When Mg2Ni3Sc3 (P63/mcm, no. 193) is calculated with vdW-DF3-opt1, the average DOS within approximately ±0.4 eV of the Fermi level is 0.802 states/eV per atom.
When a neutral S vacancy defect (site 1 of 8) in S8Sn3Ti (P3m1, no. 156) (supercell size: 48 atoms) is calculated with HSE06+D3(BJ), the computed highest occupied to lowest unoccupied eigenvalue gap is 0.805 eV, the net spin magnetic moment per cell is 2 μB and the largest local magnetic moment (spin contribution) is 0.601 μB.
We ran MS-PBEl on CuLaNi3 (Imma, no. 74) and found that its average DOS within approximately ±0.4 eV of the Fermi level is 0.861 states/eV per atom.
We ran MS-PBEl on the (110) surface of Al2SiSe (I-42d) (8.0 Å film) (remark: doubtful: it includes the strain energy of another functional's geometry) and found that its surface energy σ is 0.71 J/m2.